Computed values

crystal & symmetry & functional & mean formation energy of a set of vacancies [eV] \\
\hline
Hf2TaSi2 & P4/mbm & r2SCAN meta-GGA & 3.24 \\
V9Mn8Fe2 & R-3m & r2SCAN meta-GGA & 2.52 \\
Sc2MoSi2 & C2/m & r2SCAN meta-GGA & 2.37 \\
VGeSi & P3212 & r2SCAN meta-GGA & 1.39 \\
La2CuGa3 & P-6m2 & r2SCAN meta-GGA & 1.77 \\
Ho3Pd2Ge3 & Cmcm & r2SCAN meta-GGA & 1.62 \\
Hf5Ge3 & P63/mcm & r2SCAN meta-GGA & 1.96 \\
Ca3Au & Pnma & r2SCAN meta-GGA & 1.07 \\
Sc2CuSi & P21/m & r2SCAN+rVV10 & 1.67 \\
Mn5Ge3 & P63/mcm & r2SCAN meta-GGA & 1.05 \\
LaRuIrSi2 & I-4m2 & DFT (PBEsol) & 2.74 \\
Zr2TiSi2 & P4/mbm & r2SCAN meta-GGA & 2.87 \\